Calculated properties

[HSE06] cubic Y2O3 (Ia-3), Bi on Y's site, on the 8a site with 6 O neighbours at a mean 2.28 Å: distance from the Bi atom to its nearest neighbour, O (charge +2) = 2.11 Å, displacement of the Bi atom from the lattice site (charge +2) = 0.00 Å, distance from the Bi atom to its nearest neighbour, O (charge 0) = 2.36 Å, displacement of the Bi atom from the lattice site (charge 0) = 0.00 Å, distance from the Bi atom to its nearest neighbour, O (charge -2) = 2.33 Å, displacement of the Bi atom from the lattice site (charge -2) = 0.75 Å
[DD-RSH-CAM] sapphire (Al2O3), Bi substituting for Al: distance from the Bi atom to its nearest neighbour, O (charge -1) = 2.12 Å, displacement of the Bi atom from the lattice site (charge -1) = 0.59 Å, distance from the Bi atom to its nearest neighbour, O (charge -2) = 2.12 Å, displacement of the Bi atom from the lattice site (charge -2) = 0.73 Å, distance from the Bi atom to its nearest neighbour, O (charge -4) = 2.15 Å, displacement of the Bi atom from the lattice site (charge -4) = 0.88 Å